First-principles data

1. CdF$_2$ bulk phase in Fm-3m, etch reaction CdF2(s) + C2H6(g) → CdF(C2H5)(g) + HF(g): RPBE//r²SCAN+rVV10 (remark: only r2SCAN+rVV10 has a lab check's verdict) overall reaction energy, normalized per atom removed 2.04 eV
2. F-covered monoclinic HfO$_2$($\bar{1}$11), 18.3 F atoms/nm², reaction Hf* + 4 F* + 2 H(Me2amd)(g) → Hf vacancy + HfF2(Me2amd)2(g) + 2 HF(g) (Me2amd = N,N'-dimethylacetamidinate) at a top Hf atom (originally bonded to 6 F; already out on the surface, 6.3 Å from its lattice site), in a rebuilt form of the surface, 1.31 nm² cell: rev-vdW-DF2//r²SCAN+rVV10 (remark: r2SCAN+rVV10 missed its lab check on which materials etch; the surface has many rebuilt forms, and lower ones may exist; the surface is metastable, as it has a lower form) overall reaction energy, normalized per atom removed 2.73 eV
3. CuCl$_2$ bulk phase in C2/m, etch reaction CuCl2(s) + SMe2(g) → CuCl2(SMe2)(g): HSE06-D3(BJ)//r²SCAN+rVV10 (remark: only r2SCAN+rVV10 has a lab check's verdict) overall reaction energy, normalized per atom removed 0.75 eV
4. fluorinated α-Al$_2$O$_3$ (0001) surface with an F coverage of 10.2 nm⁻², reaction Al* + 3 F* + CH3COOH(g) → Al vacancy + AlF2(CH3COO)(g) + HF(g) at a top Al atom (originally bonded to 3 F and 3 O), in a rebuilt form of the surface, 1.37 nm² cell: HSE06-D3(BJ)//r²SCAN+rVV10 (remark: r2SCAN+rVV10 missed its lab check on which materials etch; the surface has many rebuilt forms, and lower ones may exist) overall reaction energy, normalized per atom removed 4.06 eV
5. ScF$_3$(100) surface at a six-coordinate site, reaction Sc* + 3 F* + 3 HBr(g) → Sc vacancy + ScBr3(g) + 3 HF(g) at a top Sc atom (originally bonded to 6 F), 1.62 nm² cell: RPBE//r²SCAN+rVV10 (remark: r2SCAN+rVV10 missed its lab check on which materials etch; includes a rearrangement of the surface; the vacancy's form may be peculiar to r2SCAN+rVV10) overall reaction energy, normalized per atom removed 4.64 eV
6. CuCl(110), reaction Cu* + Cl* + 2 CNCH3(g) → Cu vacancy + CuCl(CNCH3)2(g) at a top Cu atom (originally bonded to 3 Cl), 1.60 nm² cell: rev-vdW-DF2//r²SCAN+rVV10 (remark: not checked against measurements; the whole slab distorted, so it may not be the real surface) overall reaction energy, normalized per atom removed -0.54 eV
7. InF$_3$ bulk phase in R-3c, etch reaction InF3(s) + 2 NMe3(g) → InF3(NMe3)2(g): RPBE//r²SCAN+rVV10 (remark: only r2SCAN+rVV10 has a lab check's verdict) overall reaction energy, normalized per atom removed 0.05 eV
8. bulk LaCl3 in P63/m, etch reaction LaCl3(s) + Hacnac(g) → LaCl2(acnac)(g) + HCl(g) (acnac = 4-iminopent-2-en-2-olate): ωB97M-V//r²SCAN+rVV10 (remark: only r2SCAN+rVV10 has a lab check's verdict) overall reaction energy, normalized per atom removed 3.45 eV
9. α-AlF$_3$(01$\bar{1}$2) at the hexacoordinated surface site, reaction Al* + 3 F* + 3 C2H6(g) → Al vacancy + Al(C2H5)3(g) + 3 HF(g) at a top Al atom (originally bonded to 6 F), 1.92 nm² cell: rev-vdW-DF2//r²SCAN+rVV10 (remark: r2SCAN+rVV10 missed its lab check on which materials etch) overall reaction energy, normalized per atom removed 10.80 eV
10. bulk CoO in Fm-3m, etch reaction CoO(s) + 2 HCl(g) + PMe3(g) → CoCl2(PMe3)(g) + H2O(g): RPBE//r²SCAN+rVV10 (remark: only r2SCAN+rVV10 has a lab check's verdict; another spin state is close in energy) overall reaction energy, normalized per atom removed -1.62 eV
11. amorphous ZrF4, reaction Zr* + 4 F* + 4 SiI4(g) → Zr vacancy + ZrI4(g) + 4 SiFI3(g) at a top Zr atom (originally bonded to 6 F), 1.39 nm² cell: RPBE//r²SCAN+rVV10 (remark: r2SCAN+rVV10 missed its lab check on which materials etch; one site of one small amorphous model) overall reaction energy, normalized per atom removed 0.80 eV
12. GaF$_3$ bulk phase in R-3c, etch reaction GaF3(s) + 2 iPrOH(g) → GaF(OiPr)2(g) + 2 HF(g): HSE06-D3(BJ)//r²SCAN+rVV10 (remark: only r2SCAN+rVV10 has a lab check's verdict) overall reaction energy, normalized per atom removed 2.89 eV
13. β-ZrF$_4$(100) with one additional formula unit of ZrF$_4$, reaction Zr* + 4 F* + 4 SiI4(g) → ZrI4(g) + 4 SiFI3(g) at the added Zr atom (originally bonded to 6 F), 1.54 nm² cell: RPBE//r²SCAN+rVV10 (remark: r2SCAN+rVV10 missed its lab check on which materials etch) overall reaction energy, normalized per atom removed -0.74 eV
14. LiF(100), reaction Li* + F* + H2O(g) → Li vacancy + Li(OH)(g) + HF(g) at a top Li atom (originally bonded to 5 F), 1.18 nm² cell: r²SCAN+rVV10 (remark: this method missed its lab check on which materials etch) overall reaction energy, normalized per atom removed 4.95 eV
15. SnF$_4$(001), reaction Sn* + 4 F* + 2 CH3CN(g) → Sn vacancy + SnF4(CH3CN)2(g) at a top Sn atom (originally bonded to 6 F), 1.65 nm² cell: ωB97M-V//r²SCAN+rVV10 (remark: not checked against measurements) overall reaction energy, normalized per atom removed 2.98 eV
16. SrF$_2$ bulk phase in Fm-3m, etch reaction SrF2(s) + PEt3(g) → SrF2(PEt3)(g): ωB97M-V//r²SCAN+rVV10 (remark: only r2SCAN+rVV10 has a lab check's verdict) overall reaction energy, normalized per atom removed 3.82 eV